HSE06+D3(BJ) gives AlSe (space group R3m) a calculated band gap of 1.9 eV.
r2SCAN gives orthorhombic Ga5Al3Sb4As4 (space group Amm2) (uniaxially strained by +1.5% along [100]) a longest distance from Sb to its first shell of neighbours of 2.641 Å and a mean transverse strain of -0.343 %.
PBEsol gives hexagonal SrGa2 (space group P6/mmm) (lattice fixed to that of LaGa2) a resistivity from phonons at 300 K (in the basal plane) of 40.08 μΩ cm, a resistivity from phonons at 300 K (along c) of 60.81 μΩ cm, an electron-phonon coupling constant λ of 0.510 and an electrons' mean free path at 300 K of 4.502 nm.
MS-B86bl gives orthorhombic NbAu (space group Pmma) (remark: doubtful) a mean Fermi velocity of 4.251 10⁵ m/s.
r2SCAN gives rhombohedral CaCoF6 (space group R-3m) (lattice fixed to that of BaCoF6) a calculated band gap of 0.9 eV.
r2SCAN gives orthorhombic TiGaSi (space group Cmcm) (at 3 gigapascals) a volume of 15 Å³ per atom.
r²SCAN+D3(BJ) gives 1T-HfSe2 ((0001) biaxial strain, ε = -3.6%) (remark: doubtful) a lattice thermal conductivity along the c axis at 300 K of 1.877 W/(m K).
PET-OMat-S (machine-learned potential) gives TiNiGe (space group P4/nmm) a formation energy of -0.6 eV per atom.